## ε-SnAg₃ (Pmmn)
r2SCAN results
shear modulus: 26 GPa
Young's modulus: 72 GPa
observed: Young's modulus = 78.9 GPa (nanoindentation)

## Co2CdIn5 (Cccm)
r2SCAN results
shear modulus: 23 GPa
Young's modulus: 61 GPa